First-principles data

formula	space group	functional	computed bandgap energy [eV]
orthorhombic AuCs2As	Cmcm, #63	r2SCAN meta-GGA	1.1